Q: What does r2SCAN+rVV10 give for W₃AlTe₆ in Imm2?
A: The net moment is 0.00 μB/atom.

Task: estimate the r2SCAN+rVV10 result for Ga₄Ni₅Co₂Sb₄ in R3m.
Answer: density 8.72 g/cm³, energy above competing phases 41 meV/atom, cohesive energy 4.12 eV/atom and states at Fermi level 0.45 per eV per atom

Task: estimate the a fit to the RPA's screening (on r2SCAN's bands) result for Dy₄Ca₆As₆S₃ in C2/m.
Answer: inverse range of the screening 1.19 Å⁻¹

Q: What does DFT-r2SCAN give for PdHf7O16 in P1?
A: The net moment is 0.00 μB/atom.

Q: What does r2SCAN+rVV10 give for Sn₁₅AuCsTe₁₅ in P1?
A: The energy of formation is -0.30 eV/atom.

Task: estimate the DFT-r2SCAN result for CaPt2Sn in Cmcm.
Answer: density 11.20 g/cm³, cohesive energy 4.96 eV/atom and states at Fermi level 0.391 per eV per atom

Q: What does DFT-r2SCAN give for Al₂InSb₃ in Cmc2₁?
A: The density is 4.74 g/cm³, the energy above competing phases is 8 meV/atom and the cohesive energy is 3.12 eV/atom.

Task: estimate the DFT-r2SCAN result for the (112) surface of CaMgPd in Pnma.
Answer: work function 3.36 eV

Q: What does DFT-r2SCAN give for W₅Ge in P4/nmm?
A: The energy of formation is 0.04 eV/atom.

Q: What does DFT-r2SCAN give for GaCo₃Ce₂ in P6₃/mmc?
A: The calculated band gap is 0.00 eV.

Task: estimate the the study of adsorption in HSE06 (starting from r2SCAN's structures) result for the (110) face of MoZn₃N₄ in P4̄3m (slab: large).
Answer: adsorption energy of H by HSE06 -0.31 eV

Task: estimate the DFT-r2SCAN result for Pd₂NiTe₂ in P321.
Answer: bulk modulus 91 GPa

Task: estimate the DFT-r2SCAN result for Nb₃Ru₂O₁₀ in Pna2₁.
Answer: density 6.29 g/cm³, energy above competing phases 13 meV/atom, cohesive energy 6.33 eV/atom and states at Fermi level 0.17 per eV per atom

Task: estimate the r2SCAN+D4 result for GaGe₂Si₁₅Te₂ in Cmc2₁.
Answer: volume 22.4 Å³/atom

Task: estimate the DFT-PBEsol result for the (10-10) surface of Zr3V2Si3C in P63/mcm.
Answer: work function 4.89 eV

Q: What does DFT-HSE06 give for TiSi₂N₄ in P3̄m1?
A: The calculated band gap is 1.65 eV.

Q: What does r2SCAN+D4 give for Sb₂Po₃ in R3̄m?
A: The bulk modulus is 35 GPa.

Task: estimate the band alignment in G0W0 (on r2SCAN's bands) result for the (0001) face of Y₄CaSi₃O₁₃ in P3̄.
Answer: ionisation energy by G0W0 at the most stable face 7.22 eV and electron affinity by G0W0 at the most stable face -0.12 eV

Task: estimate the DFT-r2SCAN result for Pd₂MgLi₂ in I4/mmm.
Answer: net moment 0.00 μB/atom

Q: What does DD-RSH-CAM, as a correction to r2SCAN+rVV10 give for the (010) face of AlZn₂CsTe₄ in C222₁?
A: The ionisation energy by DD-RSH-CAM is 2.17 eV and the electron affinity by DD-RSH-CAM is -0.32 eV.

When Be2SiO4 (R-3) is measured, the formation enthalpy is -2149.3 kJ/mol (298.15 K).
Task: estimate the DFT-r2SCAN result for phenakite (beryllium silicate).
Answer: energy of formation -3.01 eV/atom

Q: What does DFT-r2SCAN give for Ni7CuSi16 in Fm-3m?
A: The density is 4.84 g/cm³, the energy above competing phases is 44 meV/atom and the states at Fermi level is 0.32 per eV per atom.

Q: What does r2SCAN+rVV10 give for V2Mo2O11 in Pmmn?
A: The volume is 12.2 Å³/atom.

Q: What does DFT-r2SCAN give for a neutral C vacancy in ScTaC2 in R-3m?
A: The change of the net moment by a vacancy is 0.00 μB.

Task: estimate the DFT-HSE06 result for Na₃OHTe in R3m.
Answer: calculated band gap 3.10 eV

Q: What does DFT-HSE06 give for Bi2SeS2 in Pnma?
A: The calculated least direct gap is 1.63 eV.

Task: estimate the HSE06+D3 result for NbW2Se2S3Cl in Pm (anion: Cl).
Answer: energy of hydrolysis to HCl -0.28 eV per H₂O

Q: What does r2SCAN+U give for Fe₂GeO₄ (iron orthogermanate) in Fd3̄m?
A: The shear modulus is 65 GPa and the Young's modulus is 174 GPa.

Q: What does r2SCANh give for Nb₂BaO₄ in Cmm2?
A: The calculated least direct gap is 1.28 eV, the density is 6.47 g/cm³ and the energy above competing phases is 35 meV/atom.

Q: What does Slack's formula on r2SCAN's elastic constants give for Ti₃HfCa₄O₁₂ in P2₁/c?
A: The lattice thermal conductivity at 300 K by Slack's formula is 9.9 W/(m K).

Q: What does DFT-HSE06 give for AgCaBaIO₆ in Pc?
A: The calculated least direct gap is 2.71 eV, the calculated band gap with spin-orbit coupling is 2.69 eV, the density is 5.75 g/cm³ and the energy above competing phases is 40 meV/atom.

Q: What does DFT-r2SCAN give for Cu₄Ni₃CoV₄ in P2/m?
A: The density is 8.30 g/cm³, the energy above competing phases is 62 meV/atom, the cohesive energy is 4.48 eV/atom and the states at Fermi level is 0.69 per eV per atom.